Computed values

Crystal	Space group	Case	Method	Remark	Result	measured
orthorhombic Cs2Pt3S2Se2	Fmm2	(110) facet, 5.6 Å film	PBE0@PBE	doubtful: the step to a band edge, which was taken from another method's bands, may not hold here	electron affinity 2.7 eV	-
rutile-type zirconia	-	neutral Va_Zr, 24-atom cell	PBEsol	-	mean outward shift of the defect site's first shell of neighbours 0.444 Å; largest shift of a host atom 1.046 Å	-
TlPb	-	film, in (11-20) orientation,, about 10 Å thick ({110} on the underlying cubic axes)	LDA	-	density of states within about 0.2 eV of the Fermi level 0.416 states/eV per atom	-
HfZrNbN3	P21/m	-	PBE	-	shortest distance between two atoms 2.185 Å	-
trigonal Cd6SSe3Te2	P3m1	-	MACE-MPA-0 (machine-learned potential)	-	shear modulus (Hill average) 13.30 GPa; Young's modulus (Hill average) 35.74 GPa; elastic constant C11 56.46 GPa; elastic constant C12 31.21 GPa; elastic constant C13 25.37 GPa; elastic constant C33 65.68 GPa	-
Ag2CuNiAu4Sn4	C2/m	-	WC	doubtful: it includes the strain energy of another functional's geometry	energy of mixing from AgCuAu2Sn2 and AgNiAu2Sn2 in the Cmcm structure -0.235 meV/atom	-
MgZn2-type ZrOs2	-	Hf_Zr, 1 in 12	PET-OMat-S (machine-learned potential)	-	substitution energy 0.0 eV	-
zinc-blende CdSe	F-43m	(110) surface, 6.5 Å film	r2SCAN	-	electron affinity 4.0 eV	CdSe (wurtzite, P63mc): electron affinity = 4.95 eV (300 K)